DFT results

When the band of the O-H stretch of OH bonded to three Y (6 modes per cell) on hydroxylated bixbyite-type Y₂O₃(111) (3.1 bridging OH nm⁻²) (computational cell 1.9 nm² in area) is calculated with rev-vdW-DF2 (remark: such values missed their lab check in r2SCAN+rVV10), the mean harmonic wavenumber weighted by IR intensity is 3691 cm⁻¹.
When the reaction Mo((CH3)3CN)(N(CH3)2)* → Mo(N(CH3)2)* + (CH3)3CN* on Si-terminated tetragonal MoSi2(112) is calculated with optB88-vdW//rev-vdW-DF2 (remark: this method puts whole depositions too far uphill), the ΔEr (each adsorbed species calculated separately) is 0.10 eV.
We ran BEEF-vdW on rescaled rev-vdW-DF2 geometries on one Br atom filling a monovacancy 3.6 Å beneath the Cu(100) surface (remark: the same calculation in rev-vdW-DF2 missed its lab check on pure metals) and found that its substitutional formation energy E_f (μ_Br from gaseous HBr minus 1/2 H₂, μ_Cu from bulk solid Cu) is 2.25 eV and its energy of segregation from the corresponding site 5.4 Å deep to this site (negative if favorable) is 0.09 eV.
We ran ωB97M-V//ωB97X-D3(BJ) on gaseous Zr(vinyl)Cl3 (name: trichloro(vinyl)zirconium) and found that its energy change of the cation on relaxation from the neutral geometry is -1.11 eV and its change in anion energy upon geometry optimization from the neutral structure is -0.61 eV.